Sc-site Si at the commensurate Al3Sc(111)/TaN(0001) heterointerface, with TaN in the WC structure type and Ta-terminated, solute coverage 1 atom per 0.87 nm², 1:4 coincidence cell, 0° rotation, TaN strained -1.6% and -1.6% by r2SCAN meta-GGA (remark: this method missed its lab check; an idealized interface, with no sites tried inside the TaN; the host has moments that may be an artifact; the conductor would break within itself first) => free-surface minus interface segregation energy per solute atom (Rice-Wang, negative = embrittling), with the solute on the TaN fracture surface -0.44 eV, ΔW_sep (solute on the TaN fracture surface) -0.08 J/m²
Ru at the Cu(111)/β-Si3N4(0001) coincidence interface, solute coverage 1 atom per 0.50 nm², 9:1 coincidence cell, 0° rotation, Si3N4 strained -0.3% and -0.3% by RPBE (remark: the same calculation in r2SCAN missed its lab check; an idealized interface, with no sites tried inside the Si3N4; the conductor would break within itself first; the fracture surfaces are metastable) => change in Griffith work of interfacial separation per solute atom (Rice-Wang, negative if embrittling), solute on the copper fracture surface 0.48 eV